According to r²SCAN, the β polymorph of Ga2O3 (C2/m) with 6.3×10²⁰ tungsten atoms per cm³ in place of 1.67% of its gallium atoms (periodic array of neutral dopants, site beside 6 O, at the undoped r2SCAN lattice, site symmetry m) (remark: not checked against measurements) has a ⟨Δa/a⟩ expected on full cell relaxation of 0.183 %, a lattice strain along a if the cell were freed of 0.190 %, a lattice strain along b if the cell were freed of 0.244 %, a lattice strain normal to a and b if the cell were freed of 0.113 %, a Δa/a per unit doping concentration of 2.88 Å^3 and a calculated band gap change due to dopant-induced lattice strain alone of -0.042 eV.